Simulation summary

With RPBE//rev-vdW-DF2, we obtain for the reaction Cu(acac)2* → Cu(acac)* + acac* on Al-terminated θ-CuAl2(001) precovered with 15.9 Al per nm² (1.83 nm² cell, acac: acetylacetonate) (remark: the saddle is mainly another motion than the bond's breaking; the clean surface's value is doubtful) a transition-state energy relative to that on the clean surface, both referenced to the gas phase of -0.61 eV.
Calculations on the V$_\text{C}$–V$_\text{C}$ center in 4H-SiC (4H polytype, charge +2, on the C site with 4 Si at 1.89 Å and the C site with 4 Si at 1.88 to 1.90 Å, atom: Si with 3 C at 1.84 to 1.87 Å, 2.0 Å from the defect) with HSE06 ΔSCF on r²SCAN geometries (remark: such values missed their lab check; the frozen core may make Si's shifts 10 to 20% too large) yield a silicon 2p core-electron binding energy minus its value at the same site in the defect-free lattice of 0.90 eV and a Si 2p binding energy minus its site-averaged value in the defect-free lattice of 0.92 eV.
Calculations on O diffusing interstitially in TiSi$_2$ (space group Cmcm) (highest-energy TS for 3D migration, O coordination: 2 Si + 2 Ti) with r²SCAN yield a ħω of O (softer of two modes perpendicular to the path, fixed host) of 68 meV and a higher vibrational energy ħω of O perpendicular to the migration path (host atoms fixed) of 88 meV.
Calculations on Al/Rh-terminated RhAl(110) with one Rh atom 0.2 Å below the surface replaced by Ga with RPBE on rescaled rev-vdW-DF2 geometries (remark: the same calculation in rev-vdW-DF2 missed its lab check on pure metals) yield a formation energy of substitutional Ga at the Rh site relative to GaH$_3$(g) − 3/2 H$_2$(g) and Rh(s) of -0.14 eV and a ΔE$_{seg}$ (this site minus the equivalent site at 4.3 Å depth) of -1.95 eV.
With r²SCAN on HSE06 geometries, we obtain for Zn on Si's site in β-Si3N4 (space group P63/m) (charge -1, spin 1/2, about Cs symmetry, nucleus: N with 3 Si at 1.72 to 1.74 Å, 2.77 Å from the atom with the most spin, mean of 2 alike) (remark: in a test radical the isotropic part was over 25% off the all-electron value) a ¹⁴N isotropic hyperfine coupling constant of 1.19 MHz and a ¹⁴N dipolar HFCC A$_{dip}$ (A∥ = A$_{iso}$ + 2A_dip) of 1.31 MHz.
Calculations on a perfect crystal of bcc Mo (tensile test along the (321) normal at 0 K with fixed in-plane lattice parameters and no shear, slip prevented by using the smallest cell, tension taken as positive) with r²SCAN yield a normal stress at 33.75% strain of 44.5 GPa, a normal stress at 34.5% strain of 44.5 GPa, a normal stress at 36% strain of 44.4 GPa, a normal stress at 39% strain of 43.9 GPa and a normal stress at 42% strain of 43.2 GPa.
With r²SCAN with semicore states, we obtain for an O atom (bonded to 2 In and 1 Ga at 1.86 to 2.15 Å) in non-crystalline In–Ga–Zn oxide with [In]:[Ga]:[Zn] = 3:1:2 (pristine, quenched model 5) (remark: such values missed their lab check; a learned potential made the glass) a ¹⁷O quadrupolar coupling constant C_Q of 5.62 MHz.
With B2GP-PLYP-D3(BJ)//ωB97X-D3(BJ), we obtain for the gas-phase dissociation Ga(NEtMe)3 → Ga(NEtMe)2 + NEtMe (remark: not checked against measurements) a ΔE$_{diss}$(0 K) of 3.19 eV.
With PBE0-D3(BJ)//ωB97X-D3(BJ), we obtain for the gas-phase dissociative electron attachment e⁻ + Ru(EtCp)2 → Ru(EtCp)⁻ + EtCp (remark: not checked against measurements; a ground state's spin is unsure) a thermodynamic threshold (T = 0 K) of 5.34 eV.
With RPBE//r²SCAN+rVV10, we obtain for the reaction O-TiCl3* + H2O → O-TiCl2(OH)* + HCl (co-reactant's ligand exchange; following O-H* + TiCl4 → O-TiCl3* + HCl; the grafted Ti is bonded to one O and one OH of the surface) on amorphous InGaZnO4 with 6.9 OH per nm² (1.16 nm² cell) (remark: not checked against measurements; one patch of a glass that a learned potential made) an adsorption energy before reaction (negative if bound) of 0.01 eV, a reaction energy from separated reactants to separated products of 0.07 eV, a reaction energy from separated reactants to adsorbed products, before desorption of 0.17 eV and a ΔE$_{des}$ of the gaseous product of -0.10 eV.
Calculations on an F atom (in F2N; bonded to N; one of 2 alike) of reacted NF3 (split into F2N (on Ge) and F (on Ge)) on bare Ge(100), with buckled dimers (p(2×2)) (coverage 0.78 per nm²) with r²SCAN ΔSCF on r²SCAN+rVV10 geometries (remark: not checked against measurements; other products may be lower) yield an initial-state part of BE(F 1s) − BE(1s of N-bonded F in NF$_3$ gas) of -1.64 eV.
With scalar-relativistic r²SCAN, we obtain for an isolated neutral Be–Rb atom pair (lowest electronic state obtained, classical binary collision, repulsive part of the potential only, energy in the centre-of-mass frame) (remark: not checked against measurements) an elastic momentum-transfer cross section Q$_m$ at 100 eV of 2.44 Å², an elastic momentum-transfer cross section Q$_m$ at 300 eV of 1.20 Å², an elastic momentum-transfer cross section Q$_m$ at 1000 eV of 0.506 Å² and an elastic momentum-transfer cross section Q$_m$ at 3000 eV of 0.193 Å².
Calculations on a surface Al atom (bonded to F and 3 O; 1.6 Å below the adsorbate-free surface's top heavy atom) beside intact adsorbed H2S on amorphous Al$_2$O$_3$ with 7.2 F atoms/nm² (coverage = 0.90/nm2) with HSE06 ΔSCF on r²SCAN+rVV10 geometries (remark: its lab check passed, but had no case like this; one small patch, and a learned potential made the glass; the surface is metastable, as it has a lower form; a bond of the surface opens) yield an Al 2p3/2 chemical shift referenced to the substrate's own Al 2p3/2 line of -0.13 eV.
Calculations on an O atom (bonded to 3 Ga; 3.72 Å from the defect) at an O vacancy (charge +2; the missing O was bonded to 3 Ga; nearest metals Ga at 2.4 Å, Ga at 2.4 Å, Ga at 3.0 Å, Ga at 3.2 Å and Ga at 3.5 Å) in Ga$_2$O$_3$ in the amorphous phase with r²SCAN (remark: not checked against measurements; a learned potential made the glass; includes a lasting rearrangement of the glass; without the cell's charged background, about 0.2 eV higher per unit of positive charge; with the core hole its sign may differ) yield an O 1s binding energy shift in the initial-state approximation, relative to the O mean in the pristine film of -0.51 eV and an initial-state O 1s core-level binding energy shift relative to the same atom in the defect-free structure of 0.09 eV.
Calculations on an O atom (bonded to 1 Si at 1.68 Å, 1 Zr at 2.06 Å and 1 Hf at 2.26 Å; 2.1 Å from the defect's centre; 0.1 Å into the amorphous SiO2 from the interface) at an O vacancy (charge -1; spin moment 1 μB; 0.3 Å into the orthorhombic Hf0.5Zr0.5O2 from the interface) in a stack of Hf$_{0.5}$Zr$_{0.5}$O$_2$ (orthorhombic, (100) orientation) on SiO$_2$ (amorphous) with r²SCAN ΔSCF on HSE06 geometries (remark: atoms' shifts narrowly missed their lab check; one small model of the interface; the alloy is an ordered stand-in; the mean of any spin-split line) yield an O 1s binding energy shift with respect to the same atom without the defect of -0.88 eV.
Calculations on YHg (space group Pm-3m) with r²SCAN + Boltzmann transport with electron-phonon scattering (remark: this method missed its lab check on Hall coefficients for a constant mean free path; the functionals disagree on the Hall coefficient's sign) yield a low-field Hall coefficient R$_0$ at T = 295 K of -0.806 ×10⁻¹⁰ m³/C and a Hall mobility limited by electron-phonon scattering at T = 295 K of 2.4 cm2/V·s.
Calculations on a single iridium adatom on a bare GaN(10$\bar{1}$0) surface with transition-state theory on PBEsol with r²SCAN+rVV10's prefactor (remark: the same calculation in r2SCAN+rVV10 missed its lab check on barriers; assumes that the spin changes freely along the path) yield a rate constant k$_{hop}$(25 °C) per path, second easiest direction of 3.5e-18 s⁻¹, a rate constant k$_{hop}$(100 °C) per path, second easiest direction of 3.7e-12 s⁻¹, a rate constant k$_{hop}$(250 °C) per path, second easiest direction of 2.8e-05 s⁻¹ and a rate constant k$_{hop}$(400 °C) per path, second easiest direction of 0.18 s⁻¹.
Calculations on the gas-phase reaction GeF2(OH)2 → GeF(OH)2 + F with r²SCAN-D4//PBE0-D3(BJ) yield a reaction enthalpy for bond cleavage at 298 K of 515.8 kJ mol⁻¹.
Calculations on the fcc Cu(111) / Nb-terminated A15 Nb3Al(001) junction (stacking from bottom to top, 15:3 coincidence cell, strain ≤ 1.7%, close-packed rows rotated by 16° from one crystal to the next) with r²SCAN + Landauer transport (remark: this method missed its lab check on sharp joins of pure metals; an idealized interface; may not be converged) yield a resistance-area product of 1.29 fΩ m², a mean probability of electron backscattering into the lower Cu for incidence from that side of 61.5 %, a mean R for electrons entering the interface from the upper Nb$_3$Al of 49.5 % and an area-normalised Landauer conductance, G/A of 0.4296 ×10¹⁵ S/m².
With HSE06 + Boltzmann transport with a constant mean free path, we obtain for Pt$_3$Ta (space group P2$_1$/m) (relaxed using the r2SCAN functional, a the shortest axis and c the longest) (remark: not checked against measurements) a transverse orbital magnetoresistance ratio averaged over three axes for field times mean free path of 100 T nm of 1.5 %, a transverse orbital magnetoresistance ratio averaged over three axes for field times mean free path of 1000 T nm of 41 %, an orbital contribution to the longitudinal magnetoresistance at Bλ = 100 T nm, averaged over x, y and z of 0.67 % and an orbital contribution to the longitudinal magnetoresistance at Bλ = 1000 T nm, averaged over x, y and z of 17 %.
With scalar-relativistic r²SCAN, we obtain for an isolated neutral Ca–Ag atom pair (lowest-energy state found, separate α and β spatial orbitals) an expectation value of the S² operator with the atoms 2 Å apart of 0.76, an expectation value of the S² operator with the atoms 2.2 Å apart of 0.76 and an expectation value of the S² operator with the atoms 2.4 Å apart of 0.76.
Calculations on an antiparallel bilayer of SnS2 on ZrS2 in AbC AcB stacking (sites lettered from the bottom, anions in capitals, strained to a common lattice) with rev-vdW-DF2 (remark: not checked against measurements; sensitive to the choice of valence shells) yield a perpendicular distance between facing atomic planes of neighbouring layers of 2.933 angstrom.
With r²SCAN+rVV10, we obtain for the band of the antisymmetric deformation of CH3 bonded to O (2 modes per cell) at the reacting site after the step O-H* + Si(nPr)(OMe)3 → O-Si(nPr)(OMe)2* + MeOH on OH-terminated α-cristobalite SiO$_2$(101) with 4.9 single Si-OH groups per nm² (in-plane cell area of 1.6 nm²) (remark: such values missed their lab check in r2SCAN+rVV10; the product may have lower forms) an intensity-weighted mean harmonic frequency of 1491 cm-1 and a harmonic wavenumber ν̃ of the deuterated analogue (D instead of H) of 1075 cm-1.
Calculations on ethanethiol adsorbed on bare TiN(100) (1.16 nm² cell) with transition-state theory on rev-vdW-DF2//r²SCAN+rVV10 (remark: not checked against measurements) yield an E$_a$(molecular desorption, 250 °C) in the Arrhenius rate law of 0.65 eV, a decadic logarithm of the molecular desorption rate constant in s⁻¹ at 150 °C of 8.7, a decadic logarithm of the molecular desorption rate constant in s⁻¹ at 250 °C of 10.2, a decadic logarithm of the molecular desorption rate constant in s⁻¹ at 350 °C of 11.2 and a decadic logarithm of the molecular desorption rate constant in s⁻¹ at 450 °C of 11.9.